Calculated properties

[r2SCAN meta-GGA] LiMg₂InTe₄ (110) in I-42m: surface energy = 0.36 J/m2
[r2SCAN meta-GGA] Cd3UO6 in P21/c, (010) surface: surface energy = 0.91 J/m2
[r2SCAN meta-GGA] Zr₂GeTe (0001) in P6₃/mmc: surface energy = 1.16 J/m2
[r2SCAN+rVV10] LaSnBi (112) in P4/nmm: surface energy = 0.68 J/m2